Crystal; Symmetry; System; Functional; Result
SrCaCr2O8; C2/m; -; r2SCAN; "hole mass (harmonic mean over directions) 2.820 m_e; energy of mixing from CaCrO4 and SrCrO4 in the Imma structure -0.706 meV/atom"
AuInSn; Cm; Zn substituting for In (site 2 of 4), 1 in 12; PBEsol; density of states within about 0.4 eV of the Fermi level 0.376 states/eV per atom
Ni2Co5RuFe2; #8; -; MACE-MPA-0 (machine-learned potential); "shear modulus (Hill average) 81.04 GPa; Young's modulus (Hill average) 211.5 GPa; highest zone-centre vibration of the computed cell 246.7 cm⁻¹; energy of mixing from Fe3Co5Ni2 and Ru3Co5Ni2 in the Cm structure 11.62 meV/atom; Poisson's ratio (Hill average) 0.305; longitudinal speed of sound in a polycrystal 5.655 km/s"
ordered Sn1.5Si3.5C; #8; -; PET-OMat-S (machine-learned potential); energy of formation 0.23 eV/atom
Cu4Ni; #87; (110) surface plane, 4.0 Å film; EAM (force field); surface energy 2.47 J/m2
RbK2ReO4; I-4; -; PBEsol; "lattice constant a 6.236 Å; density 4.477 g/cm³; mean distance to the nearest neighbour 2.154 Å; mean distance from K to its 4 nearest neighbours 2.668 Å"
spinel cadmium aluminate; -; -; MACE-MPA-0 (machine-learned potential); bulk modulus 166 GPa
GeSi3C3Sn; #6; point defect Bi_Sn, 1 in 4; PBEsol; substitution energy 1.19 eV